{"formula": "gaseous GeF3(OH)", "case": "name: trifluoro(hydroxy)germane", "xc": "binary-encounter-Bethe (BEB) theory on G0W0 levels//ωB97X-D3(BJ)", "remark": "not checked against measurements", "electron-impact total ionization cross section (TICS) at 15 eV [Å²]": 0.0528, "electron-impact total ionization cross section (TICS) at 20 eV [Å²]": 1.08, "electron-impact total ionization cross section (TICS) at 30 eV [Å²]": 3.50, "electron-impact total ionization cross section (TICS) at 50 eV [Å²]": 6.13, "electron-impact total ionization cross section (TICS) at 70 eV [Å²]": 7.23, "electron-impact total ionization cross section (TICS) at 100 eV [Å²]": 7.70}
{"formula": "gaseous BrF2", "case": "name: bromine difluoride", "xc": "binary-encounter-Bethe (BEB) theory on G0W0 levels//ωB97X-D3(BJ)", "remark": "not checked against measurements", "electron-impact total ionization cross section (TICS) at 15 eV [Å²]": 0.277, "electron-impact total ionization cross section (TICS) at 20 eV [Å²]": 1.36, "electron-impact total ionization cross section (TICS) at 30 eV [Å²]": 3.25, "electron-impact total ionization cross section (TICS) at 50 eV [Å²]": 5.19, "electron-impact total ionization cross section (TICS) at 70 eV [Å²]": 5.90, "electron-impact total ionization cross section (TICS) at 100 eV [Å²]": 6.11}
{"formula": "gaseous CF3C≡CH", "case": "name: 3,3,3-trifluoropropyne", "xc": "binary-encounter-Bethe (BEB) theory on G0W0 levels//ωB97X-D3(BJ)", "remark": "not checked against measurements", "electron-impact total ionization cross section (TICS) at 15 eV [Å²]": 0.445, "electron-impact total ionization cross section (TICS) at 20 eV [Å²]": 1.67, "electron-impact total ionization cross section (TICS) at 30 eV [Å²]": 4.34, "electron-impact total ionization cross section (TICS) at 50 eV [Å²]": 7.19, "electron-impact total ionization cross section (TICS) at 70 eV [Å²]": 8.27, "electron-impact total ionization cross section (TICS) at 100 eV [Å²]": 8.65}
{"formula": "gaseous GaF(OH)2", "case": "name: fluorodihydroxogallium", "xc": "binary-encounter-Bethe (BEB) theory on G0W0 levels//ωB97X-D3(BJ)", "remark": "not checked against measurements", "electron-impact total ionization cross section (TICS) at 15 eV [Å²]": 0.399, "electron-impact total ionization cross section (TICS) at 20 eV [Å²]": 1.78, "electron-impact total ionization cross section (TICS) at 30 eV [Å²]": 4.06, "electron-impact total ionization cross section (TICS) at 50 eV [Å²]": 6.53, "electron-impact total ionization cross section (TICS) at 70 eV [Å²]": 7.50, "electron-impact total ionization cross section (TICS) at 100 eV [Å²]": 7.87}
{"formula": "gaseous AlHCl2", "case": "name: dichlorohydridoaluminium", "xc": "binary-encounter-Bethe (BEB) theory on G0W0 levels//ωB97X-D3(BJ)", "remark": "not checked against measurements", "electron-impact total ionization cross section (TICS) at 15 eV [Å²]": 1.23, "electron-impact total ionization cross section (TICS) at 20 eV [Å²]": 3.88, "electron-impact total ionization cross section (TICS) at 30 eV [Å²]": 7.21, "electron-impact total ionization cross section (TICS) at 50 eV [Å²]": 9.59, "electron-impact total ionization cross section (TICS) at 70 eV [Å²]": 9.86, "electron-impact total ionization cross section (TICS) at 100 eV [Å²]": 9.31}